At the GGA-PBEsol level, the (110) surface of NbNi (P4/mmm) (3.8 Å film) shows a surface energy σ of 2.4 J/m^2.

At the r²SCAN level, the (11-20) face of rubidium scandium telluride (RbScTe2) (P6_3/mmc) (4.3 Å thick) shows an E_vac − E_VBM of 5.0 eV.

At the r²SCAN level, the (110) face of calcium yttrium gold germanide (CaYAuGe) (F-43m) (5.0 Å thick) shows an E_vac − E_VBM of 3.3 eV.

At the optB88-vdW level, the V_Hf^{0} defect (site 1 of 4) in hafnium carbide (Hf7C3) (R-3m) (supercell of 30 atoms, under hafnium-rich conditions) (remark: doubtful: it includes the strain energy of another functional's geometry) shows a formation enthalpy of 3.0 eV.

At the PET-OMat-S (machine-learned potential) level, the (110) face of Co4CuGa5 intermetallic (P4/mmm) (8.0 Å thick) shows a surface energy σ of 1.2 J/m^2.

According to HSE, the Br_Se defect in niobium selenide (Nb5Se4) (I4/m) (1 in every 12 substituted) has a mean density of states in a window of roughly ±0.4 eV centred on EF of 0.415 states/eV per atom.

According to r²SCAN, barium indium tantalum oxide (BaInTaO5) (C2/c) has an atomic volume of 16 Å³/atom.

At the GGA-PBEsol level, magnesium manganese bromide (MgMnBr6) (P-1) (remark: doubtful: it relaxed to a cell whose proportions differ from the given one's by over 8%) shows an orientationally averaged effective hole mass (harmonic average) of 0.622 m₀ and a highest spin magnetic moment among all atomic sites of 2.840 μB.

At the GGA-PBEsol level, Co11Cu3 intermetallic (P-6m2) shows a mean density of states in a window of roughly ±0.4 eV centred on EF of 0.969 states/eV per atom, a DOS spin polarization near EF of -47.28 % and a highest spin magnetic moment among all atomic sites of 1.620 μB.

At the r²SCAN level, the (10-10) face of Ta2Ni3Al intermetallic (P6_3/mmc) (8.4 Å thick) shows a mean nearest-neighbour (NN) spacing of 2.482 Å, a film thickness (nucleus to nucleus) of 7.059 Å and a closest atom–atom distance of 2.315 Å.

According to HSE, the W_Ta defect in lanthanum tantalum iridium silicide (La2TaIr3Si4) (P-4m2) (1 in every 4 substituted) has a ΔE_sub of 1.0 eV.

At the GGA-PBEsol level, the F_O defect (site 3 of 3) in barium yttrium iron oxide (Ba2YFe3O8) (P4/mmm) (6.25% F doping) (remark: not the ground state) shows a mean density of states in a window of roughly ±0.4 eV centred on EF of 0.431 states/eV per atom, a DOS spin polarization near EF of -56.48 %, a total magnetization of the cell of 21.74 μB and a highest spin magnetic moment among all atomic sites of 3.194 μB.

According to BEEF-vdW, the (100) face of BaMgAu2Ga intermetallic (I-4m2) (6.6 Å thick) (remark: doubtful) has a mean density of states in a window of roughly ±0.2 eV centred on EF of 0.480 states/eV per atom.

At the r²SCAN level, Co2Ge3O8 (C2/m) (remark: doubtful) shows an electron effective mass of 1.46 m₀.

According to HSE06+D3, a 2D form of hafnium zirconium selenide (Hf4ZrSe10) (C2/m) (1 layer thick) has a CBM depth below vacuum of 4.8 eV.

At the r²SCAN level, Pb substituting for Au in NaAuTe (P63/mmc) (1 in 8) (remark: doubtful) shows a ΔE_sub of 1.1 eV.